Calculated properties

1. Co1 Cu2 O5 Si1 (space group C2/m): r2SCAN mean bond length at the Si site for 4-fold coordination 1.639 Å
2. ordered Ti2Si0.5Ge0.5WC4 (space group Cm): r2SCAN mean bond length at the Si site for 4-fold coordination 1.929 Å, mean bond length at the Ge site for 4-fold coordination 2.013 Å
3. AgSi2As3 (space group Cc): PBEsol mean bond length at the Si site for 4-fold coordination 2.388 Å
4. magnesium metasilicate (MgSiO3) (space group Cm): PBEsol mean bond length at the Si site for 4-fold coordination 1.725 Å
5. SiGe3S4 (space group C2): HSE06+D3 mean bond length at the Si site for 4-fold coordination 2.277 Å, mean bond length at the Ge site for 4-fold coordination 2.345 Å
6. ordered Ge0.375Sn0.125Si0.5 (space group Cm): r2SCAN mean bond length at the Si site for 4-fold coordination 2.407 Å, mean bond length at the Sn site for 4-fold coordination 2.594 Å
7. ordered Cu2Si0.5Ge0.5Se3 (space group Cm): HSE06 mean bond length at the Si site for 4-fold coordination 2.304 Å, mean bond length at the Ge site for 4-fold coordination 2.397 Å
8. Ge3Sn3Si2 (space group Cm): r2SCAN mean bond length at the Si site for 4-fold coordination 2.479 Å, mean bond length at the Sn site for 4-fold coordination 2.632 Å